Relaxed structures from a DFT study of the aqueous cleavage of the Hf-O bond of Hf(OH)3-OAl(OH)2(H2O) (a cluster model of doped or mixed HfO2) by HF with H3O⁺; 3 further explicit waters, its parts already together

They can include metastable forms and fragments. Learned potentials proposed many of the starting structures.

An intermediate (1 Al, 1 F, 17 H, 1 Hf and 11 O atoms, charge +1, singlet), relaxed in B3LYP-D4 in a continuum of water:
31
pbc="F F F"
O 1.042 -1.763 1.184
Al -0.601 -1.384 1.776
O -1.654 -2.785 1.549
O -0.534 -0.68 3.395
O -1.272 -0.146 0.731
Hf -0.785 0.879 -0.807
O 0.323 1.942 -2.49
O 1.086 -0.281 -0.919
O -1.599 -0.624 -2.169
F -2.326 2.083 -1.136
O 0.187 2.321 0.509
O 0.513 1.768 3.008
O 2.918 1.264 -2.245
O -2.338 -2.836 -1.064
H 1.775 -1.64 1.803
H -1.37 -3.641 1.898
H -0.125 -1.184 4.112
H -2.188 -0.4 -2.906
H 1.31 1.847 -2.535
H 1.922 0.105 -1.265
H -1.901 -1.514 -1.763
H 3.52 1.861 -1.773
H -1.914 -3.607 -1.469
H 1.243 -0.881 -0.11
H 0.322 2.125 1.504
H 0.048 2.398 3.579
H 0.12 0.873 3.22
H 3.427 0.925 -2.999
H 0.1 2.853 -2.741
H 0.833 2.985 0.221
H -2.079 -2.865 -0.098

The reactants' complex (1 Al, 1 F, 17 H, 1 Hf and 11 O atoms, charge +1, singlet), relaxed in B3LYP-D4 in a continuum of water:
31
pbc="F F F"
O 1.489 -1.974 0.578
Al 1.467 -0.234 -0.225
O 1.409 1.385 -1.307
O 1.323 0.649 1.361
O -0.335 -0.454 -0.585
Hf -2.14 0.711 -0.211
O -2.939 -0.048 -1.903
O -2.538 -1.154 0.982
O -1.021 2.25 -1.015
F -0.594 -2.511 1.726
O -1.088 1.283 1.723
O -3.774 1.59 0.434
O 1.935 -1.156 -1.943
O 3.427 -0.074 -0.115
H 2.24 -2.2 1.147
H 0.493 1.832 -1.229
H 1.847 1.458 1.439
H -1.115 3.156 -0.687
H -2.429 -0.514 -2.579
H -3.189 -1.12 1.699
H 2.081 2.063 -1.137
H 1.586 -0.765 -2.761
H -0.081 1.039 1.66
H -1.74 -1.718 1.308
H -1.431 0.868 2.53
H -0.542 -1.315 -0.975
H -4.535 1.951 0.896
H 1.757 -2.11 -1.992
H 0.605 -2.223 1.091
H 3.99 -0.635 -0.674
H 3.841 -0.029 0.763
